DFT results

Task: estimate the DD-PBE0 on HSE06 geometries result for an O self-interstitial complexed with an O self-interstitial in polar orthorhombic HfO2 (space group Pca2_1) (charge +1, spin 1/2, about C1 symmetry, nucleus: O with 1 O at 1.32 Å and 3 Hf at 2.15 to 2.80 Å, part of the defect, 1.32 Å from the atom with the most spin) (remark: this charge is never the stable one; the electron may be partly the host's own).
Answer: a_iso(¹⁷O) -27.2 MHz, anisotropic part b of the ¹⁷O hyperfine interaction (A∥ = a_iso + 2b) -57.5 MHz, ¹⁷O nuclear quadrupole coupling e²Qq/h -15.0 MHz and Voronoi atomic spin population ρ 0.312 electrons